When triclinic NaAg2IrBr8 (P-1) is calculated with r²SCAN+rVV10, the Bader volume averaged over Na sites is 9.4 Å^3, the Bader volume averaged over Ag sites is 18.4 Å^3, the Bader volume averaged over Ir sites is 16.1 Å^3 and the Bader volume averaged over Br sites is 32.3 Å^3.
We ran DFT-r2SCAN on tetragonal NpMn2Ge2 (I4/mmm) and found that its Bader volume averaged over Np sites is 22.2 Å^3, its Bader volume averaged over Mn sites is 13.9 Å^3 and its Bader volume averaged over Ge sites is 21.1 Å^3.